Computed values

θ-TaN (-3% isotropic strain within the (0001) plane) was studied in LAK, where its density of states N(E) averaged over approximately EF ± 0.2 eV equals 0.021 states/eV per atom, its energy relative to the unstrained structure equals 55.12 meV per atom and its avg. in-plane stress (+ = tension) equals -27.89 GPa. Within DFT-LDA, rhombohedral InBP2 in R3m (+1% isotropic strain within the (0001) plane) is found to have an atomic volume of 17.8 Å³/atom. Within DFT (PBE), a two-dimensional crystal of WSTe (under an in-plane biaxial strain of +1%) (remark: doubtful) is found to have a VBM depth below vacuum of 4.24 eV. Within DFT (PBEsol), Cs2ClBr in Fm-3m is found to have a formation enthalpy of -1.94 eV/atom. Within MACE-MPA-0 (machine-learned potential), trigonal Co7GeSi in P3m1 (remark: without LO-TO splitting) is found to have a top zone-centre optical mode of 297 cm⁻¹. rhombohedral AlB4P5 in R3m was studied in DFT (PBEsol), where its density of states N(E) averaged over approximately EF ± 0.2 eV equals 0.121 states/eV per atom. rhombohedral Sn2PbSi in R3m was studied in DFT (PBE), where its formation enthalpy equals 0.22 eV/atom. Within HSE06@PBE, ZnO (-2% [1-100] uniaxial strain) is found to have a computed electronic band gap of 2.65 eV. In experiments on unstrained ZnO (hexagonal, P63mc), the band gap is 3.3 eV. Within B3LYP, orthorhombic CaBr2 is found to have a computed electronic band gap of 6.28 eV. Within r2SCAN meta-GGA, tetragonal Ba2PbSn3O9 in P4/mmm (at 10 GPa) is found to have a CBM effective mass of 0.27 m₀. Within DFT-LDA, Al6Te7 in P21/m is found to have a density of states N(E) averaged over approximately EF ± 0.4 eV of 0.196 states/eV per atom. A two-dimensional crystal of PbHgSe2 (under an in-plane biaxial strain of -0.75%) was studied in r2SCAN meta-GGA, where its computed Eg (direct) equals 0.649 eV. Within DFT-LDA, orthorhombic MgSiN2 in Pna21 (+2% isotropic strain within the (010) plane) is found to have an atomic volume of 10.7 Å³/atom. trigonal Pb3HfZr2Se9 in P3m1 (at 1 GPa) was studied in optB88-vdW, where its computed Eg (direct) equals 0.379 eV. Within HSEsol, monoclinic HfVS4 in Pc is found to have a maximum local spin moment of 1.462 Bohr magnetons. 10H-ZnS in P63mc (-1% uniaxial strain along [11-20]) was studied in PET-MAD-S 1.6+D3(BJ) (machine-learned potential), where its energy relative to the unstrained structure equals 0.634 meV per atom and its applied uniaxial stress (σ > 0 for tension) equals -1.017 GPa.